Simulation summary

C2HCl5 (space group No. 62) (uniaxial ε_[001] = +2.4%, ε_⊥ = 0) was studied in HSE06+D3(BJ), where its calculated smallest direct gap equals 6.110 eV.
Within DFT (PBEsol), NaGaTe2 (space group No. 115) is found to have a calculated smallest direct gap of 0.420 eV.
LiO2F (space group No. 138) was studied in DFT (LDA), where its calculated smallest direct gap equals 0.998 eV.
BaSrTiS4 (space group No. 107) (constrained to the BaSrZrS4 lattice) was studied in B3PW91, where its calculated smallest direct gap equals 1.357 eV.